Calculated properties

formula; space group; system; theory; result
BaPd₃Au₂; No. 191; -; HISS; density of states within about 0.2 eV of the Fermi level 0.233 states/eV per atom
TaRuIrAl; No. 47; -; vdW-DF-cx; "density of states within about 0.2 eV of the Fermi level 0.486 states/eV per atom; mean Fermi velocity 4.849 10⁵ m/s"
Ta5Ru; C2/m; +3% uniaxial strain along [010], other dimensions held; GGA-PBEsol; "density of states within about 0.2 eV of the Fermi level 0.685 states/eV per atom; energy relative to the unstrained cell 15.50 meV/atom; uniaxial stress, positive in tension 9.482 GPa"
Ni2AgGa2; P-3m1; on the lattice of Pt2AgGa2; LAK; density of states within about 0.2 eV of the Fermi level 0.534 states/eV per atom
VRu₂; No. 71; under biaxial strain of +1.6% in the (100) plane, other dimensions fixed; OFR2; "density of states within about 0.2 eV of the Fermi level 1.389 states/eV per atom; mean Fermi velocity 3.177 10⁵ m/s; energy relative to the unstrained cell 12.91 meV/atom; mean in-plane stress, positive in tension 9.700 GPa"
β-ZrSi; No. 63; +1% biaxial strain parallel to (010); r²SCAN; "density of states within about 0.2 eV of the Fermi level 0.278 states/eV per atom; energy relative to the unstrained cell 3.639 meV/atom; mean in-plane stress, positive in tension 3.229 GPa"
HfZrCSe; P-6m2; -; WC; density of states within about 0.2 eV of the Fermi level 0.188 states/eV per atom
ZrVNiSi₃; No. 38; -; HSE; density of states within about 0.2 eV of the Fermi level 0.332 states/eV per atom
MgP₃; No. 166; -; optPBE-vdW; density of states within about 0.2 eV of the Fermi level 0.343 states/eV per atom
LaIrZn; P-6m2; +0.8% uniaxial strain along [1-100]; r2SCAN+SOC; "density of states within about 0.2 eV of the Fermi level 0.478 states/eV per atom; mean Fermi velocity 3.919 10⁵ m/s; energy relative to the unstrained cell -0.016 meV/atom; uniaxial stress, positive in tension -0.027 GPa"
Co₃GaAl₂; No. 123; -; HSE; "density of states within about 0.2 eV of the Fermi level 0.232 states/eV per atom; shear modulus (Hill average) 136.7 GPa; Young's modulus (Hill average) 335.5 GPa; elastic constant C11 361.7 GPa; elastic constant C12 126.2 GPa; elastic constant C13 127.2 GPa"
FeB; No. 187; +2.25% biaxial strain parallel to (11-20); WC; "density of states within about 0.2 eV of the Fermi level 0.476 states/eV per atom; mean Fermi velocity 3.396 10⁵ m/s"